Computed values

* SnAlF₇ [Imma]: HSE06 calculated electronic band gap 7.41 eV
* Zn₁₁Sr (312) surface [I4₁/amd]: r2SCAN E_surf 1.12 J/m^2